When Tl15Sr16AuBr32Cl16 [P2, monoclinic] is calculated with DFT (r2SCAN), the bulk modulus is 19 GPa.